Computed values

* (110) V$_3$Ru$_2$ surface in P4/mmm, 8.4 Å thick: DFT-PBEsol theoretical band gap 0.00 eV
* (100) YPtZnAl$_2$ surface in I4mm, 8.2 Å thick: DFT-HSE06 theoretical band gap 0.00 eV